[r²SCAN+rVV10//rev-vdW-DF2] WOCl₄* dissociation to WOCl₃* + Cl* on the (112) face of Si-terminated tetragonal WSi₂ carrying 3.2 N(CH₃)₂ per nm², cell cross-section 1.24 nm^2 (remark: the same calculation in rev-vdW-DF2 missed its lab check on clean surfaces' barriers; the layer rearranges into a higher form than its reference, and a lower one may exist; the clean surface was searched harder than the layer; the clean surface's value is doubtful): coverage-induced shift of the transition-state energy from its clean-surface value, both relative to the gas phase = 0.88 eV
[optB86b-vdW on r²SCAN geometries] hexagonal TaSi₂ (tantalum silicide) (No. 180), vacancy-mediated zirconium diffusion, Ta-site species + V_Ta pair, chemical-potential range cut off by elemental precipitation or spontaneous vacancies, stability against other compounds not imposed (remark: the same calculation in r2SCAN missed its lab check; an upper bound; diffusion in real samples may be far faster): activation energy of diffusion with equilibrium vacancies, Ta-rich = 8.46 eV, activation energy of diffusion with equilibrium vacancies, Si-rich = 7.10 eV
[r²SCAN+rVV10//rev-vdW-DF2] reaction Ta(NH3)Cp(CO)4* → TaCp(CO)4* + NH3* on N-terminated ε-TaN(10-11) (remark: this method puts whole depositions too far uphill): ΔE_rxn (species adsorbed separately) = -1.18 eV
[r²SCAN] anatase TiO₂, substitutional zinc impurity at the titanium site (Zn_Ti), charge 0, atom: Ti with 6 O at 1.78 to 2.04 Å, 3.2 Å from the defect (remark: metastable, as the same atoms form a lower defect): ground-state Bader charge of Ti = 2.29 e, Ti Bader charge variation ΔQ with respect to the perfect lattice = -0.05 e
[r²SCAN+rVV10] polar orthorhombic (Pca2_1) Hf₀.₅Zr₀.₅O₂, Sr on 3.12% of cation sites, compensating O vacancies on 1.56% of O sites, uncompensated O vacancies on 1.56% of O sites, stress-free, Zr₁₆Hf₁₅SrO₆₂ SQS supercell, one configuration: theoretical density = 8.030 g/cm3, effective polar phonon frequency = 296 cm-1
[r²SCAN] cubic Al-Sc compound Al₃Sc (No. 221), L1₂, equal biaxial tensile strain within (100), zero stress normal to the plane: dilatation (V − V_0)/V_0 at ε_biaxial = 0.8% = 1.3 %, dilatation (V − V_0)/V_0 at ε_biaxial = 2% = 3.2 %, dilatation (V − V_0)/V_0 at ε_biaxial = 4% = 6.4 %, dilatation (V − V_0)/V_0 at ε_biaxial = 6% = 9.3 %, dilatation (V − V_0)/V_0 at ε_biaxial = 8% = 12.0 %
[rev-vdW-DF2] Ge in place of one Si atom 2.6 Å below the Si/Ti-terminated Ti5Si3(0001) surface (remark: this method missed its lab check on pure metals): substitution energy of Ge for Si relative to bulk Ge and bulk Si = 0.16 eV
[r²SCAN+rVV10] ZrO₂ in the polar orthorhombic Pca2_1 structure with La replacing 3.12% and Sc replacing 3.12% of the cations, charge-balanced by vacancies on 1.56% of the O sites, zero external stress, one special quasi-random Zr₃₀LaScO₆₃ cell, domain-wall-free switching with interchange of the spacer and polar layers: mean displacement of the anion sublattice relative to the cation sublattice = 0.529 Å, effective charge per anion over the polarization reversal path = -1.96 e
[r²SCAN] germanium interstitial in amorphous Ti₃₇Al₂₇C₃₆, seeded in the largest open-volume sites and relaxed, site-averaged (remark: not checked against measurements; a learned potential made the glass; an estimate, as the glass settled further at some sites): E_sol (ref. bulk Ge) = 0.57 eV
[transition-state theory on HSE06-D3(BJ)//r²SCAN+rVV10] Ge(100)-(2×1) with each dimer carrying SH on one atom and H on the other, SH always on the same side of the row, reaction S-H* + ZnEt2 → S-ZnEt* + C2H6 (first ligand exchange), periodic surface cell, 1.28 nm² (remark: r2SCAN+rVV10 missed its lab check on barriers): log10(k/s⁻¹) from the adsorbed state at 100 °C = 5.1, log10(k/s⁻¹) from the adsorbed state at 200 °C = 6.6, log10(k/s⁻¹) from the adsorbed state at 300 °C = 7.6, log10(k/s⁻¹) from the adsorbed state at 400 °C = 8.3
[RPBE//r²SCAN+rVV10] OH-terminated amorphous InGaZnO₄ (6.9 OH/nm²), reaction O-H* + O-SiMe2(NMe2)* → (O)2SiMe2* + HNMe2 (later ligand exchange; following O-H* + SiMe2(NMe2)2 → O-SiMe2(NMe2)* + HNMe2; the grafted Si is bonded to one O of the surface), periodic surface cell, 1.16 nm² (remark: r2SCAN+rVV10 missed its lab check on barriers; a higher saddle may lie on the way; may be largely strain; one patch of a glass that a learned potential made; other bonds change too; the path ends above the lowest product, and the step's own rise may be far lower; the saddle covers only part of the step): overall reaction barrier, maximum energy rise from any state to a subsequent state, including product desorption = 1.48 eV
[rev-vdW-DF2] N2H4 adsorbed on Mo(321) precovered with 6.3 Br per nm², 1.11 nm² cell: net QTAIM charge on the adsorbate = 0.09 e, work function shift upon adsorption = -0.33 eV, highest harmonic wavenumber of the adsorbate = 3339 cm-1
[transition-state theory with Eckart tunneling on PBE0-D3(BJ)//ωB97X-D3(BJ)] SiBr(NH₂)₃ + NH₃ → Si(NH₂)₄ + HBr (gas-phase protonolysis) (remark: the same calculation in ωB97M-V missed its lab check on rates): log10 of the bimolecular rate constant in cm³/(molecule·s) at 100 °C (high-pressure limit) = -21.0, log10 of the bimolecular rate constant in cm³/(molecule·s) at 200 °C (high-pressure limit) = -19.5, log10 of the bimolecular rate constant in cm³/(molecule·s) at 300 °C (high-pressure limit) = -18.5, log10 of the bimolecular rate constant in cm³/(molecule·s) at 400 °C (high-pressure limit) = -17.8
[r²SCAN] amorphous ternary oxide containing indium and gallium in a mole ratio of 1 to 5, Ga atom (bonded to 4 O at 1.84 to 1.88 Å) (the higher in coupling of 2 such), undefected host, quenched structure no. 6 (remark: such values missed their lab check; a learned potential made the glass): C_Q(⁷¹Ga) = 19.3 MHz, electric field gradient asymmetry parameter = 0.44
[HISS] Sb replacing the dangling-bond Si (backed by two Si and one O) near HfO₂ on Si(001), 0.6 Å into the silicon from its lower (001) interface with HfO₂ (interface 2) (remark: one site in one model; a metastable level in HSE06; the same calculation in HSE06 missed its lab check): -1/-2 trap level above the silicon valence band edge = 1.39 eV
[r²SCAN] an extra Ru atom in amorphous La2O3, mean over cells' lowest sites (remark: not checked against measurements; a learned potential made the glass; charge or spin leaves the guest in some cells): (1+/0) defect level above the top of the valence band = 2.70 eV
[optB86b-vdW] bilayer of HfSSe (S-Hf-Se from the bottom) on GaSe midway between AbbA BcA and AbbA CaB stacking, bottom-up stacking notation, uppercase anions, strained into a commensurate 1×1 cell (remark: not checked against measurements): change in electrostatic potential from the bottom vacuum to the top vacuum = -51.0 mV
[HSE06 on r²SCAN geometries] amorphous multicomponent oxide with In, Ga and Zn cations in a mole ratio of 1:2:1, O atom (bonded to 2 In, 1 Ga and 1 Zn; to 2 In and 1 Ga without the defect; 2.64 Å from the defect) at interstitial H (charge -1; as H on metal; nearest metals In at 1.7 Å, Ga at 2.5 Å, Ga at 3.1 Å, Ga at 3.1 Å and In at 3.2 Å) (remark: such values missed their lab check; a learned potential made the glass; usually not the lowest form at this charge): NQCC C_Q for ¹⁷O = 4.10 MHz
[transition-state theory on HSE06-D3(BJ)//r²SCAN+rVV10] α-cristobalite SiO₂(101) surface with 4.9 single silanol groups/nm², reaction O-Si(NCO)3* + NH3 → O-Si(NCO)2(NH2)* + HNCO (co-reactant's ligand exchange; following O-H* + Si(NCO)4 → O-Si(NCO)3* + HNCO; the grafted Si is bonded to one O of the surface), slab area 1.63 nm² per cell (remark: r2SCAN+rVV10 missed its lab check on barriers; other bonds change too; the reference surface relaxed to a lower form): log10(k/s⁻¹) from the adsorbed state at 300 °C = 4.2, log10(k/s⁻¹) from the adsorbed state at 400 °C = 5.6
[optB88-vdW//rev-vdW-DF2] Ru(Me-amd)2(CO)2 adsorbed on Ru(0001) precovered with 15.7 Zn per nm², 1.59 nm² cell, Me-amd: N,N'-dimethylacetamidinate (remark: the same calculation in rev-vdW-DF2 missed its lab check on clean surfaces): adsorption energy E_ads (negative = bound) = -0.79 eV
[LAK on r²SCAN geometries] amorphous multicomponent oxide with In, Ga and Zn cations in a mole ratio of 2:1:3, O atom (bonded to 3 In and 1 Zn; 3.31 Å from the defect) at an O vacancy (charge 0; the missing O was bonded to 3 In and 1 Zn; nearest metals In at 1.7 Å, Zn at 1.9 Å, In at 2.5 Å, In at 2.6 Å and In at 3.2 Å) (remark: such values missed their lab check; a learned potential made the glass; includes a lasting rearrangement of the glass): NQCC C_Q for ¹⁷O = 1.42 MHz
[r²SCAN with HSE06 band edges] cubic MgZn₇Se₈ (magnesium zinc selenide) (No. 216), sodium in an interstitial position (Naᵢ), alloy with ordered site occupancies (remark: a lower state may be missing): highest stable defect charge state = 1 e, minimum stable charge state = 0.00 e
[ωB97X-D3(BJ)] transition state of the gas-phase protolysis ScCp2Cl + HCOOH → Sc(HCOO)CpCl + CpH, via the spin-singlet route: length of the breaking Sc–C bond = 2.54 Å, Sc-C Mayer bond order (breaking bond) = 1.19, length of the breaking H–O bond = 1.32 Å, H-O Mayer bond order (breaking bond) = 0.38, length of the forming Sc–O bond = 2.11 Å, BO_Mayer(Sc–O) of the forming bond = 0.53
[r²SCAN] m-ZrO₂, defect pair of a substitutional chlorine impurity at the oxygen site and a substitutional germanium impurity at the zirconium site (Cl_O–Ge_Zr), charge-state-specific ground-state geometry (remark: not checked against measurements): minimum principal component of the elastic dipole tensor, charge state +1, Fermi level at the valence band maximum (positive for expansion) = -3.3 eV, second-largest principal value of the elastic dipole tensor P_ij at q = +1 with the Fermi level at the valence band edge (positive sign for expansion) = 6.2 eV, maximum eigenvalue of the elastic dipole tensor P_ij for q = +1 and E_F = E_VBM (positive = expansive) = 18.1 eV
[r²SCAN] monoclinic HfO₂ (No. 14), defect pair of a substitutional aluminum impurity at the hafnium site and a substitutional barium impurity at the hafnium site (Al_Hf–Ba_Hf), net charge -3 e: O Bader charge (one atom, 4.1 Å from the defect center) = -1.35 e, O Bader charge (one atom, 4.5 Å from the defect center) = -1.35 e
[CCSD(T)//ωB97X-D3(BJ)] gas-phase ion-pair formation e⁻ + As(OEt)3 → As(OEt)2⁺ + OEt⁻ + e⁻ (remark: not checked against measurements): thermodynamic threshold (T = 0 K) = 8.50 eV
[TASK] O-vacancy defect near the interface of an amorphous ZrO₂ film on amorphous SiO₂, layer: amorphous ZrO₂, distance from interface 2: 4.7 Å, bonded atoms: 2 Zr (remark: one site in one model; includes a wider rearrangement of the stack; not converged with the cell's size; an unsure charge correction; a lower structure may be missing; the same calculation in HSE06 missed its lab check): spacing of the (q/q−1) and (q+1/q) charge transition levels, U_eff = ε(q/q−1) − ε(q+1/q), at q = +1 = -0.26 eV
[ωB97X-D3(BJ)] the reactant complex of the gas-phase reaction Hf(CH3O)(MeCp)2(CH3) + HOSiH2OSiH2OH → Hf(OSiH2OSiH2OH)(CH3O)(MeCp)(CH3) + MeCpH, singlet; path: direct proton transfer from the second OH; second reactant: a molecular model of a pair of neighbouring silanols; surface modeled: silica; MeCpH: 1-methylcyclopentadiene: distance between the Hf and C atoms whose bond is broken in the reaction = 2.49 Å, MBO of the Hf–C bond that breaks in the reaction = 1.72, H-O distance (shorter bond that the reaction breaks) = 0.97 Å, H-O Mayer bond order (shorter bond that the reaction breaks) = 0.86, H-O distance (longer bond that the reaction breaks) = 0.98 Å, H-O Mayer bond order (longer bond that the reaction breaks) = 0.87
[r²SCAN] amorphous ternary oxide containing indium and gallium in a mole ratio of 3 to 1, O atom (bonded to 2 In and 2 Ga at 1.96 to 2.20 Å), undefected host, quenched structure no. 8 (remark: such values missed their lab check; a learned potential made the glass): NQCC C_Q for ¹⁷O = 2.73 MHz, electric field gradient asymmetry parameter = 0.66
[RPBE] a single Pt adatom at a close-packed step of Al(100) (remark: the same calculation in r2SCAN+rVV10 missed its lab check on metal adatoms): step-foot adsorption energy, E_ads = E(slab+atom) − E(slab) − E(atom) = -6.511 eV
[PBE0-D3(BJ)/SMD//B3LYP-D4] the aqueous cleavage of the Ge-Ge bond of GeH3-GeH3 (a cluster model of germanium) by water (helped by NH3), 3 further explicit waters, etchant at 1 mol/L, direct path with no adduct (remark: this method missed its lab check; the change with temperature is unreliable; ωB97M-V's barriers for Ge and SiGe are far above those from measured etch rates): log10 of the per-bond transition state theory rate in s⁻¹ at 80 °C in 1 M etchant = -7.5
[r²SCAN+rVV10] adsorbed ClF₃ on bare Pd(111), coverage 0.95 per nm², reacted: split into Cl (on Pd) and 3 × F (on Pd), 3 Cl-F bonds opened: QTAIM net charge on the adsorbate's original atoms = -2.24 e, Δφ upon adsorption = 0.71 eV